Simulation summary

Calculations on Ga8Sb7P [F-43m] with hybrid DFT (HSE06) (remark: doubtful: it includes the strain energy of another functional's geometry) yield a mixing energy relative to GaP and GaSb in the F-43m structure of 34.74 meV/atom.

With PET-OMAD-S+D3(BJ) (machine-learned potential), we obtain for ordered GaSb₀.₅P₀.₅ [#115] a mixing energy relative to GaP and GaSb in the F-43m structure of 56.74 meV/atom.

With DFT-PBEsol, we obtain for ordered GaSb₀.₂₅P₀.₇₅ [#215] a mixing energy relative to GaP and GaSb in the F-43m structure of 60.42 meV/atom.